β-Si3N4 (P63/m), vacancy of Si, net spin 2 μB at charge 0 and 1 μB at charge -1
functional: HSE
remark: a real capture probably passes through an excited state; such barriers missed their lab check, and real ones can be far lower
Marcus hole-capture barrier, q = -1: 0.05 eV